Calculated properties

Within HSE06, a defect pair of boron on the silicon site and oxygen on the nitrogen site (B(Si)–O(N)) in beta-silicon nitride (charge -1, spin 1/2, on the N site with 3 Si at a mean 1.74 Å, about C1 symmetry, nucleus: Si with 4 N at 1.71 to 1.80 Å and 1 B at 2.27 Å, 2.27 Å from the atom with the most spin) (remark: this charge is never the stable one; the isotropic part lacks core polarization) is found to have a ²⁹Si HFC A_xx (principal value of smallest magnitude) of 11.1 MHz, a ²⁹Si A-tensor principal component of second-largest magnitude of 11.7 MHz and a largest-magnitude principal component of A(²⁹Si) of -23.9 MHz.
Rh(CH₂CHCH₂)₃* dissociation to Rh(CH₂CHCH₂)₂(CH₂CHCH)* + H* on NH/Rh(111) with 3.8 NH species/nm² (periodic surface cell of 1.57 square nanometres) was studied in harmonic transition-state theory on RPBE//rev-vdW-DF2 (remark: any barrier to entering the layer is left out; may be too fast, as any rise to the separated fragments isn't counted), where its log10(reaction probability per collision from the gas) at 300 °C, site blocking by the layer ignored equals -17.3.
the gas-phase reaction TaF4(NEtMe) → TaF3(NEtMe) + F was studied in a collision-limit estimate on PBE0-D3(BJ) (remark: not checked against measurements), where its log10 of the upper limit to the high-pressure-limit rate constant (s⁻¹) at 200 °C equals -45.8, its log10 of the upper limit to the high-pressure-limit rate constant (s⁻¹) at 300 °C equals -34.8 and its log10 of the upper limit to the high-pressure-limit rate constant (s⁻¹) at 400 °C equals -27.1.
Within ωB97X-D3(BJ), gaseous Ni(PF3)2⁺ (doublet, cation of: bis(trifluorophosphine)nickel) is found to have a ZPE correction of 0.592 eV.
Diffusion of the F(O)-Va(O) complex in cubic yttria (path: the lowest for long-range travel, charge +1) was studied in r²SCAN (remark: a rival form or path lies close; not checked against measurements), where its volume of migration, defined as +∂E_m/∂p equals -0.4 Å^3, its strain derivative of the migration barrier for biaxial strain in the (001) plane (tensile positive), minimum over orientations equals -105 meV/%, its strain derivative of the migration barrier for biaxial strain in the (001) plane (tensile positive), maximum over orientations equals 65 meV/%, its lowest (signed) strain coefficient of the migration energy among orientations, under uniaxial tension along [110] equals -66 meV/% and its upper limit over orientations of the slope of hopping barrier versus tensile strain, uniaxial loading along [110] equals 41 meV/%.
CoVB₃ [Cmcm] (structure optimized with r2SCAN, axes chosen so that b > a > c) was studied in r2SCAN + Boltzmann transport with a constant relaxation time (remark: this method missed its lab check on Hall coefficients for a constant mean free path; the mean Hall coefficient's sign depends on the scattering that is assumed; so anisotropic that a polycrystal's value can lie far from the mean), where its low-field ordinary Hall constant at 295 K for a field applied along the a direction (positive if hole-like) equals -0.920 ×10⁻¹⁰ m³/C, its weak-field ordinary Hall coefficient at 295 K with the magnetic field along the b axis equals -1.08 ×10⁻¹⁰ m³/C, its low-field ordinary R_H (295 K, H ∥ c) equals 3.14 ×10⁻¹⁰ m³/C and its ordinary R_H at 295 K (low-field limit, directional average, negative if electron-like) equals 0.379 ×10⁻¹⁰ m³/C.
Within r2SCAN ΔSCF on r2SCAN+rVV10 geometries, a surface Ru atom (bonded to 6 Al and 4 Ru, and to N of the adsorbate; 0.2 Å above the adsorbate-free surface's top heavy atom) beside intact adsorbed tBuNH2 on bare RuAl(110) surface (at a coverage of 1.00/nm²) (remark: its lab check passed, but had no case like this) is found to have a ΔBE(Ru 3d5/2) vs. the substrate peak of 0.20 eV, an initial-state part of BE(Ru 3d5/2) − BE(substrate Ru 3d5/2) of 0.32 eV and a final-state component of the Ru 3d5/2 CLS (referenced to the substrate line) of -0.12 eV.
Within PBEsol on rescaled r2SCAN geometries, H trapped at a vacancy of V in VN [P-6m2] (H next to 1 N) (remark: not checked against measurements) is found to have an interstitial H–vacancy binding energy without zero-point correction (positive = attractive) of 0.58 eV and an energy released when the vacancy captures an interstitial H atom (positive if exothermic, with r²SCAN zero-point correction) of 0.59 eV.